First-principles data

Compound	Symmetry	Method	Result
C4H12N2O6V2	P21/c	r2SCAN+U+rVV10	effective mass of holes in the b direction 11 mₑ; effective mass of holes in a direction inclined at 19° to [101] 18 mₑ; effective mass of holes in a direction inclined at 14° to [101̄] 32 mₑ
PtRb₂TeS	Imm2, No. 44	r2SCAN+rVV10	a-axis hole effective mass 0.44 mₑ; c-axis hole mass mh,c 2.2 mₑ; effective mass of holes in the b direction 20 mₑ
BiAsO₃	P2₁/c, No. 14	r2SCAN	effective hole mass along a direction tilted 4° from the c axis 1.0 mₑ; effective mass of holes in the b direction 2.3 mₑ; hole mass 4° off the bc-plane normal 5.0 mₑ
RhFrH₄	C2/c, No. 15	r2SCAN	c-axis hole mass mh,c 0.57 mₑ; effective mass of holes normal to the (100) plane 41 mₑ
ZnK₂CsH₅	I4/mcm, No. 140	r2SCAN	mh (∥ ab) 2.7 mₑ; c-axis hole mass mh,c 0.51 mₑ
MoWCa₂O₆	P2₁/c, No. 14	r2SCAN+U	mh* (⊥ ab plane) 2.5 mₑ; effective mass of holes in the b direction 6.5 mₑ; a-axis hole effective mass 7.1 mₑ
Rb2AgVS4	Fddd	r2SCAN+rVV10	a-axis hole effective mass 0.78 mₑ; effective mass of holes in the b direction 2.0 mₑ; c-axis hole mass mh,c 5.0 mₑ
Ga₂Na₂O₂SeS	Pm, No. 6	r2SCAN	effective mass of holes in the b direction 0.27 mₑ; m* of holes at 6° from the a-axis 5.9 mₑ; hole effective mass at 6° from the normal to the ab plane 8.9 mₑ
Na₅Ni₂C₂O₁₄P₂	Pm, No. 6	r2SCAN+U	effective mass of holes in a direction inclined at 3° to [101] 16 mₑ; effective mass of holes in a direction inclined at 28° to [101̄] 37 mₑ
V₃NiO₈	C2, No. 5	r2SCAN+U	m* of holes at 9° from the a-axis 6.6 mₑ; effective mass of holes in the b direction 8.1 mₑ; hole effective mass at 9° from the normal to the ab plane 39 mₑ
MnCeLi₂S₄	Imma, No. 74	r2SCAN	a-axis hole effective mass 0.53 mₑ; effective mass of holes in the b direction 0.89 mₑ
MnLiRbBr₄	P2₁/m, No. 11	r2SCAN+U+rVV10	effective mass of holes in the b direction 0.59 mₑ; a-axis hole effective mass 6.8 mₑ